When Cu(Ga) in CuAu-ordered GaAlAs2 (chemically ordered alloy) is calculated with r²SCAN, the Bader charge of the Cu atom in charge state -1 is 0.28 e and the Bader charge of the Cu atom in charge state -2 is 0.22 e. We ran rev-vdW-DF2 on a single P_Mo defect on a site 2.3 Å under the stepped (321) surface of Mo (remark: this method missed its lab check on pure metals) and found that its P-on-Mo defect formation energy E_f (chemical potentials: gas-phase PH3 − 3/2 H2 for P, elemental solid for Mo) is -0.21 eV and its solute segregation energy (zero at the corresponding site 4.0 Å deep, negative where this site is more stable) is -0.05 eV.